| crystal | space group | system | functional | remark | result |
|---|---|---|---|---|---|
| Sn2Ge2S5Se3 | - | sheet | GGA-PBEsol | doubtful | conduction band minimum below the vacuum level 5.51 eV |
| monoclinic ordered Ge1.5Si1.5N4 | C2, no. 5 | V_Ge^{0} (site 1 of 2), 28-atom simulation cell | GGA-PBEsol | - | mean outward relaxation of the nearest neighbours around the defect -0.001 angstrom; maximum atomic displacement in the host lattice 0.093 angstrom |
| CdHgSTe | P3m1 | neutral Cd-on-Te antisite, under +0.8% of biaxial strain in the (0001) plane (on the ordered crystal's own axes), 36-atom cell | GGA-PBEsol | - | mean outward relaxation of the nearest neighbours around the defect 0.070 angstrom; maximum atomic displacement in the host lattice 0.191 angstrom |
| orthorhombic NbSn2 | Fddd, no. 70 | (010) slab, 7.4 Å thin film | GGA-PBE | - | D(E) averaged from about 0.2 eV below to about 0.2 eV above EF 0.707 states/eV per atom |